Simulation summary

| crystal | space group | case | method | result |
|---|---|---|---|---|
| Ba2SrO3 | Immm | -1.5% uniaxial strain along [010] | SevenNet-0 (machine-learned potential) | strain energy 1.335 meV per atom; uniaxial stress (tension positive) -1.416 GPa |
| MgZnO2 | P-4m2 | -2% uniaxial strain along [001] | rigid-ion Morse (force field) | strain energy 0.500 meV per atom; uniaxial stress (tension positive) -0.628 GPa |
| Ag1 Li2 P1 S4 | I-42m, no. 121 | +4.5% shear strain between [100] and [001] | PBEsol | strain energy 1.825 meV per atom; τ_shear 0.677 GPa |
| Al1 Ga1 Sb2 | P3m1, no. 156 | +2% uniaxial strain along [0001] | r²SCAN | strain energy 3.934 meV per atom; uniaxial stress (tension positive) 2.186 GPa |
| O8 Ti1 Zr3 | P-43m, no. 215 | -1.6% biaxial strain in the (001) plane | SevenNet-l3i5 (machine-learned potential) | strain energy 6.403 meV per atom; ⟨σ_∥⟩ (tension positive) -5.741 GPa |
| rock-salt CsF | Fm-3m, no. 225 | -0.8% uniaxial strain along [001] | PBEsol | strain energy 0.246 meV per atom; uniaxial stress (tension positive) -0.371 GPa |
| C54 TiGe2 | Fddd, no. 70 | +1% biaxial strain in the (001) plane, other dimensions held | PET-MAD-S 1.6 (machine-learned potential) | strain energy 1.616 meV per atom; ⟨σ_∥⟩ (tension positive) 1.601 GPa |
| Al2 Se1 Te3 Zn1 | P1, no. 1 | -1.5% uniaxial strain along [001] | PBEsol | strain energy 1.107 meV per atom; uniaxial stress (tension positive) -0.835 GPa |